DFT results

Mg GB diffusion in fcc Cu (along the Σ3(112)[1-10] STGB) was studied in RPBE (remark: the same calculation in r2SCAN missed its lab check), where its segregation energy from its most stable site in bulk Cu (negative if bound) equals -0.28 eV.